Calculated properties

ωB97X-D3(BJ) predicts that the transition state of the gas-phase abstraction Mo((CH3)3CN)2Cl2 + CH3 → Mo((CH3)3CN)2Cl + CH3Cl (doublet path) has a d(Mo–Cl) of the breaking bond of 2.30 Å, a Mo–Cl Mayer BO (bond being broken) of 0.85, a d(C–Cl) of the forming bond of 2.15 Å and a Mayer bond order of the forming C-Cl bond of 0.47.
RPBE ΔSCF on r²SCAN+rVV10 geometries gives a surface Mo atom (bonded to 10 Mo, and to Cl and W of the adsorbate; level with the adsorbate-free surface's top heavy atom; one of 2 alike) beside intact adsorbed WCl5 on bare Mo(110) (coverage 0.89 per nm²) (remark: its lab check passed, but had no case like this; at best metastable, as a reacted form is lower) a Mo 3d5/2 core-level binding energy (CLBE, Fermi-level reference, aligned to one measured peak) of 227.60 eV and a Mo 3d5/2 binding energy shift relative to the substrate peak of -0.29 eV.
B3LYP-D4/C-PCM with no outer waters gives [Ce(C2F3O2)(H2O)8]²⁺(aq) (tricapped trigonal prismatic, doublet, ligand bound by 1 carboxyl O; ligand, in any protonation state: trifluoroacetate) a Ce–O(carboxyl) bond length of 2.607 Å, a d_min(Ce–OH2) of 2.589 Å and a d_max(Ce–OH2) of 2.620 Å.
r²SCAN+rVV10 gives wurtzite Zn0.67Mg0.33O with 4.17% Be on the cation sublattice (stress-free, Zn30Mg16Be2O48 SQS supercell, one configuration, monodomain) (remark: not checked against measurements) an elastic stiffness coefficient c11 (Voigt notation) of 212 GPa, an elastic stiffness coefficient c12 (Voigt notation) of 124 GPa, an elastic stiffness coefficient c13 (Voigt notation) of 110 GPa, an elastic stiffness coefficient c33 (Voigt notation) of 202 GPa and an elastic stiffness coefficient c44 (Voigt notation) of 45 GPa.
r²SCAN+rVV10 predicts that a bilayer of BiTeCl (Te-Bi-Cl from the bottom) in AbC BcA stacking (stacking notation starts at the bottom, capitals mark anions) has a vdW gap d_vdW (atomic plane to atomic plane) of 3.082 Å, a rigid-layer shear mode frequency of 12.8 cm^-1 and a LB mode frequency (rigid-layer approximation) of 23.1 cm^-1.
r²SCAN+rVV10 gives an isolated Co adatom at a close-packed step edge of Pd(100) (remark: this method missed its lab check on barriers; the slab's magnetism may be an artefact) an E_a for hopping on the upper terrace of 0.938 eV, an E_d for hopping along the lower side of the step edge of 0.610 eV, an activation energy for hopping down over the step edge, starting at the upper edge of 1.197 eV, a ΔE_ES for the hopping mechanism, E_TS(descent) − E_TS(terrace) of 0.383 eV, a step-descent barrier by exchange, from the upper step edge of 0.522 eV and a Schwoebel barrier for exchange at the step edge (descent saddle less terrace saddle) of -0.293 eV.
r²SCAN molecular dynamics gives the recoil ejection of AlF from the surface of fluorinated α-Al2O3(0001), with 15.3 bridging F per nm², then modified (O replaced by 2 F: 0.7 per nm²) (single trajectory, E_recoil = 13.75 eV, AlF with its bridging ligands kicked collectively along the outward normal, 2 Al–O + 3 Al–F + 1 F–Al bonds to the surface, Al depth 3.50 Å below the top atom, cell area 1.37 nm², 0 K) (remark: may be off, as the trajectory didn't conserve energy well) a ΔPE at 81.6 fs of 8.56 eV, a ΔPE at 102.02 fs of 8.53 eV, a ΔPE at 131.64 fs of 8.99 eV, a ΔPE at 165.58 fs of 8.95 eV and a ΔPE at 365.52 fs of 9.22 eV.
PBEsol on r²SCAN geometries gives an interstitial Pt solute atom in hydrogen-containing amorphous silicon nitride (SiN:H, 20% H) (charge state q = +1, electron chemical potential at midgap, average over the cells' most stable sites) (remark: not checked against measurements; the glass is a bond-switching model; the glass settled further in some cells; charge or spin leaves the guest in some cells) an E_sol (ref. bulk Pt) of 2.05 eV and a formation energy with μ_Pt set to the energy of an isolated Pt atom of -4.37 eV.